Calculated properties

- Si2Cl6(ads) → SiCl2SiCl3(ads) + Cl(ads) on clean Si-terminated ZrSi2(021), axes c < a < b: harmonic transition-state theory on RPBE//rev-vdW-DF2 (remark: DFT didn't follow the whole path) lg(k_rev/s⁻¹) at 300 °C, site-normalised, unit coverages -2.5, log₁₀ of the surface reaction probability per collision from the gas phase at 300 °C -15.9
- extra Sb atom in phosphosilicate glass with one P to eight Si, charge state q = +3, lowest-energy site per supercell, averaged over supercells: DFT (r2SCAN) (remark: this method missed its lab check; the glass is a bond-switching model) nearest-neighbour distance from Sb 1.94 Å
- adsorbed rhenium cluster of 3 atoms on the clean Ta-terminated θ-TaN(0001) surface, lowest total energy among the structures sampled, no cluster-surface reaction: DFT (PBEsol) (remark: the same calculation in r2SCAN+rVV10 missed its lab check) cluster binding energy per atom vs. separated adatoms on the surface (positive = bound) 0.08 eV, E_(N−1) + E1 − EN (adsorbed clusters and isolated adatom) 0.31 eV, ΔE per atom relative to bulk metal 1.08 eV, per-atom atomisation energy of the adsorbed cluster into gas-phase atoms, leaving the clean slab 7.71 eV
- gaseous InMeBr, name: bromo(methyl)indium: binary-encounter-Bethe (BEB) theory on G0W0 levels//ωB97X-D3(BJ) (remark: not checked against measurements) Maxwellian electron-impact ionization rate coefficient at Te = 2 eV 6.8e-16 m³/s, Maxwellian electron-impact ionization rate coefficient at Te = 3 eV 4.4e-15 m³/s, Maxwellian electron-impact ionization rate coefficient at Te = 5 eV 2.4e-14 m³/s, Maxwellian electron-impact ionization rate coefficient at Te = 10 eV 1e-13 m³/s
- first transition state for breaking the Si-N bond of the cluster SiF3-N(SiH3)2 (modelling silicon nitride) by acid hydrolysis with H3O⁺ in water, 4 further explicit waters, etchant at 1 mol/L, associative path; at this point: Si-O forms: B3LYP-D4/C-PCM Si–N(leaving group) distance 1.694 Å, unsigned wavenumber of the imaginary mode 110 1/cm, Si-O distance (forming bond) 2.248 Å, angle between the forming bond and the leaving-group bond 89 degrees
- amorphous phase of In-Ga-Zn-O with 1:4:1 cation stoichiometry, O atom (neighbours Ga at 1.83 Å (which has 5 O), Ga at 1.85 Å (5 O), In at 2.35 Å (7 O)), non-defective cell, melt-quench realization 5: HSE06 ΔSCF on r2SCAN geometries (remark: not checked against measurements; a learned potential made the glass) oxygen 1s core-level binding energy minus its mean value in the film without defects -0.78 eV
- dissociation of adsorbed SiHN(CH3)2 to adsorbed SiN(CH3)2 and H on Sc/Si-terminated ScSi(010) (unit cell with c < a < b): harmonic transition-state theory on r2SCAN+rVV10//rev-vdW-DF2 (remark: the same calculation in rev-vdW-DF2 missed its lab check on barriers) log10 kf(200 °C) in s⁻¹ 8.6, log10 kf(300 °C) in s⁻¹ 9.4, log10 kf(400 °C) in s⁻¹ 10.0, lg(k_rev/s⁻¹) at 300 °C, site-normalised, unit coverages 7.3
- the reaction Hf(cyclo[CCHCHCHCH])(NH)* → Hf(NH)* + cyclo[CCHCHCHCH]* on Hf/N-terminated HfN(100): r2SCAN+rVV10//rev-vdW-DF2 (remark: the same calculation in rev-vdW-DF2 missed its lab check; a much lower path may exist; DFT didn't follow the whole path; the saddle is mainly another motion than the bond's breaking) ETS − EIS, with the adsorbed reactant as initial state 2.23 eV
- additional lanthanum atom in the amorphous SnO2 matrix, Fermi energy at midgap: HSE06 on r2SCAN geometries (remark: not checked against measurements; a learned potential made the glass) charge state with the lowest formation energy 3 e
- Ir(111)-(2×2)-O (θ = 1/4, fcc sites), C atom (bonded to 2 H and 2 C; one of 2 alike) of intact adsorbed BuSH, 0.98 nm⁻² coverage: r2SCAN ΔSCF on r2SCAN+rVV10 geometries (remark: not checked against measurements; the hole is probably overscreened in this small cell) core-level C 1s binding-energy shift (relative to C bonded to 2 H and 2 C in gaseous BuSH, the lower in binding energy of 2 such, after adding the adsorbate-free surface's work function) -0.58 eV, initial-state part of the C 1s shift (relative to C bonded to 2 H and 2 C in gaseous BuSH, the lower in binding energy of 2 such, after adding the adsorbate-free surface's work function) 0.90 eV, final-state (screening) part of the C 1s shift (relative to C bonded to 2 H and 2 C in gaseous BuSH, the lower in binding energy of 2 such, after adding the adsorbate-free surface's work function) -1.48 eV
- freestanding (101)-oriented tetragonal ZrO2 (P42/nmc) thin film with a thickness of 6 cation layers, Sc one cation layer below the outermost, 2 Sc-for-Zr substitution and 1 missing O per 45 Å² cell, nothing adsorbed, axes of the 3.6 × 3.6 × 5.2 Å cell: LDA on r2SCAN+rVV10 geometries (remark: the same calculation in r2SCAN+rVV10 missed its lab check; the doped film is only metastable; the doped film is only metastable with the dopants in the middle; includes a rearrangement of a face with the dopants in the middle) segregation energy from the film center, negative if favorable -0.463 eV per Sc
- (2×2) reconstruction of clean GaAs(111)A, neutral Se atom on As's site, cell cross-section 1.66 nm² parallel to the surface: rev-vdW-DF2//r2SCAN+rVV10 (remark: r2SCAN+rVV10 missed its lab check; includes a rearrangement of the surface; may include the trapping of the dopant's carrier) ΔE_seg(6→2, 4-fold site), negative = favourable -0.11 eV